Simulation summary

HSE06, as a correction to r2SCAN+rVV10 predicts that the (001) facet of BiInF8 (bismuth indium fluoride) (C2, monoclinic) (remark: the crystal distorts in a learned potential) has an ionisation energy by HSE06 of 11.18 eV and an electron affinity by HSE06 at the most stable face of 7.58 eV. HSE06, as a correction to r2SCAN+rVV10 predicts that the (010) facet of AlCs2AsS (Pbam, orthorhombic) (remark: about 0.7 eV less on a face of like energy) has an ionisation energy by HSE06 of 2.24 eV and an electron affinity by HSE06 at the most stable face of -0.14 eV. HSE06, as a correction to r2SCAN+rVV10 gives the (001) facet of Mo6CsO16F5 (C2, monoclinic) an ionisation energy by HSE06 of 10.04 eV and an electron affinity by HSE06 at the most stable face of 6.19 eV. HSE06, as a correction to r2SCAN predicts that the (110) surface of BaSrAl2Ge2N6 (Pmc21) (against: GaN) (remark: about 0.9 eV more on a face of like energy) has an ionisation energy by HSE06 of 3.10 eV and an electron affinity by HSE06 of -0.23 eV. HSE06, as a correction to r2SCAN+rVV10 gives the (11-2) surface of BiO(AsO4) (C2/c) an ionisation energy by HSE06 of 8.59 eV and an electron affinity by HSE06 at the most stable face of 6.18 eV. HSE06, as a correction to r2SCAN predicts that the (100) facet of Hf2ZrO6 (hafnium zirconium oxide) (Pca2_1, orthorhombic) (against: InP) has an ionisation energy by HSE06 of 8.72 eV and an electron affinity by HSE06 of 2.95 eV. HSE06, as a correction to r2SCAN gives the (100) facet of LuAP (Pnma, orthorhombic) (against: InP) (remark: about 0.6 eV less on a face of like energy) an ionisation energy by HSE06 of 7.80 eV and an electron affinity by HSE06 of 0.06 eV. HSE06, as a correction to r2SCAN+rVV10 gives the (010) surface of BiHf7Si7BO32 (Pmm2) an ionisation energy by HSE06 of 8.81 eV and an electron affinity by HSE06 at the most stable face of 6.39 eV. HSE06, as a correction to r2SCAN+rVV10 gives the (-111) facet of N2H8ThW6S20Br14 (P-1, triclinic) (remark: about 0.7 eV more on a face of like energy) an ionisation energy by HSE06 of 5.83 eV and an electron affinity by HSE06 of 2.87 eV. HSE06, as a correction to r2SCAN+rVV10 predicts that the (100) facet of Ta2WO8 (tantalum tungsten oxide) (Cmcm, orthorhombic) has an ionisation energy by HSE06 of 8.13 eV and an electron affinity by HSE06 at the most stable face of 4.95 eV. HSE06, as a correction to r2SCAN+rVV10 predicts that the (310) facet of Mg4CdS5 (magnesium cadmium sulfide) (I4/m, tetragonal) (against: water) has an ionisation energy by HSE06 of 5.78 eV and an electron affinity by HSE06 of 2.69 eV. HSE06, as a correction to r2SCAN+rVV10 gives the (001) facet of AgHfF7 (silver hafnium fluoride) (P2_1, monoclinic) (remark: a learned potential puts a cut that couldn't be used 0.06 J/m² lower) an ionisation energy by HSE06 of 10.93 eV and an electron affinity by HSE06 at the most stable face of 8.54 eV.